First-principles data

compound, symmetry, system, theory, remark, typical nearest-neighbour S–S separation [Å], typical nearest-neighbor distance from S to Rh [Å], typical nearest-neighbour Rh–Rh separation [Å]
Rh (metallic rhodium), #225, "sulfur atoms randomly occupying rhodium lattice sites, N_defects/N_sites = 5.8/100", PBEsol, many defects may have changed form on relaxing, 3.58, 2.29, 2.64